Simulation summary

Hf3Co2Cu2 in I4/mmm, at 3 GPa by PBEsol -> mean atomic volume 14.6 Å³/atom
Th2NAsO in Cm by r²SCAN+rVV10 -> mean atomic volume 19.8 Å³/atom